Computed values

formula, symmetry, system, theory, QTAIM charge of the B atom with the defect in the +1 charge state [e]
galena (PbS), Fm-3m, B on Pb's site, r²SCAN+rVV10, 1.72